formula	space group	case	method	remark	result
Ca2RuAgO6	R3	neutral Ca vacancy (site 2 of 2), 40-atom cell	r2SCAN	doubtful: the run may have ended in a false, metastable or unconverged electronic or spin state	largest spin moment on one atom 0.745 μB
Hf2MoRu(110) surface	P4/mmm	film 4.6 angstroms in thickness	HSEsol	-	calculated band gap 0.0 eV
Mg3Ag2Ga9	Immm	-	LDA	doubtful: it includes the strain energy of another functional's geometry	formation energy -0.1 eV/atom
NbVMo2	Fm-3m	Mo_Nb⁰, 32-atom cell, μ_i = μ_i(pure element)	PBEsol	-	formation energy -0.1 eV
PbSn4S5	I4	-	MACE-MPA-0 (machine-learned potential)	-	lowest optical phonon at the zone centre (negative if imaginary) 10.38 cm⁻¹
CaPtGeSi2	I4mm	-	r2SCAN	-	lattice constant a 4.285 Å; lattice constant c 9.995 Å; density 6.587 g/cm³; mean distance to the nearest neighbour 2.568 Å; shortest distance between two atoms 2.396 Å
Si4C3Ge	Pmm2	-	r2SCAN	-	lattice constant a 3.156 Å; lattice constant b 6.711 Å; lattice constant c 4.663 Å
tetragonal BaO2	I4/mmm	Be substituting for O, 1 in 32	r2SCAN	-	lattice constant a 3.840 Å; lattice constant c 6.902 Å; mean distance from the doped site to its nearest neighbour 1.396 Å; change in volume per atom 2.244 %